melt-quenched amorphous Al2O3–TiO2 (86.9 mol% Al2O3, 13.1 mol% TiO2) by r²SCAN (remark: a learned potential made the glass) -> static dielectric constant 8.931